Calculated properties

When Mo2CrMn (Fm-3m) is calculated with SevenNet-l3i5 (machine-learned potential) (remark: without LO-TO splitting), the highest Γ-point phonon frequency is 247 cm⁻¹.
We ran r2SCAN on Co$_{3}$Ge$_{3}$NiSi (R3, #146) (-2.4% biaxial strain in the (10-10) plane) and found that its DOS near E$_{F}$ (about ±0.2 eV) is 0.398 states/eV per atom, its elastic strain energy is 14.93 meV per atom and its direction-averaged in-plane stress σ$_{ip}$ (positive for tension) is -8.798 GPa.
When C$_{20}$H$_{24}$N$_{4}$O$_{10}$ (P-1, #2) (at 1.5 GPa) is calculated with r2SCAN+D3(BJ) (remark: doubtful: the cell isn't fully relaxed), the conduction-band effective mass is 4.43 m_0.
We ran SevenNet-0 (machine-learned potential) on intermetallic Sc$_{5}$Rh$_{4}$Cu (P4/mmm, #123) and found that its lowest ω$_{opt}$(Γ) (< 0 if imaginary) is 35.47 cm⁻¹.
When V4CuNi3 (Fmm2) is calculated with PBEsol, the DOS near E$_{F}$ (about ±0.2 eV) is 1.124 states/eV per atom.
We ran HSE06 on B$_{3}$FMg$_{5}$O$_{9}$ (Cm, #8) and found that its computed band-gap energy is 6.21 eV.
We ran PET-OMAD-S (machine-learned potential) on intermetallic Mg$_{5}$Zn (Amm2, #38) and found that its atomic volume is 20.6 A^3/atom.
When the calcium indium arsenide CaIn$_{2}$As (P4/mmm, #123) is calculated with PET-MAD-S 1.6 (machine-learned potential), the atomic volume is 24.5 A^3/atom.
When Mn$_2$ZrCSi (Cmcm) (ferromagnetic) is calculated with mTASK, the net magnetization is 1.00 μ_B/atom.
We ran PET-MAD-S 1.6 (machine-learned potential) on Li$_{2}$MgS$_{2}$Se$_{2}$Si (Pm, #6) (Pm order with 58% unlike pairs) and found that its v$_{t}$ (polycrystal) is 2.657 km s⁻¹ and its Θ$_{D}$ (elastic) is 317.2 K.
When F$_{6}$PTl (R-3, #148) is calculated with PBEsol, the hole effective mass (harmonic mean over directions) is 4.016 m_0.
When NiFe (Pm-3m) is calculated with r2SCAN, the DOS near E$_{F}$ (about ±0.2 eV) is 1.309 states/eV per atom, the average v$_{F}$ is 3.103 10⁵ m/s, the spin polarization ratio near the Fermi energy is -78.90 %, the maximum local spin moment is 3.146 Bohr magnetons and the relative energy vs. the P42/mmc polymorph is 122.2 meV per atom. Experiment gives Fe0.5Ni0.5 (alloy, Fm-3m) an ordered moment of 2.54 μB (single crystal, for Fe, 300 K, disordered, neutron scattering).
We ran HSE03 on HfZrIr2Co2In2 (P-4m2) (-0.8% biaxial strain in the (001) plane) and found that its DOS near E$_{F}$ (about ±0.2 eV) is 0.275 states/eV per atom, its spin polarization ratio near the Fermi energy is 79.99 % and its maximum local spin moment is 1.622 Bohr magnetons.
We ran HSE06@PBE on a 2D sheet of Hg$_{6}$S$_{3}$Se$_{2}$Te (+1.6% biaxial strain in its plane) and found that its computed band-gap energy is 1.03 eV.
We ran MACE-MPA-0 (machine-learned potential) on the titanium aluminum carbide Ti$_{2}$Al$_{2}$C$_{3}$ (C2/m, #12) and found that its atomic volume is 11.5 A^3/atom.
When Pb$_{4}$S$_{3}$Se$_{2}$Sn (I4/mmm, #139) is calculated with AM05 (remark: doubtful: it includes the strain energy of another functional's geometry), the formation energy is -0.47 eV per atom.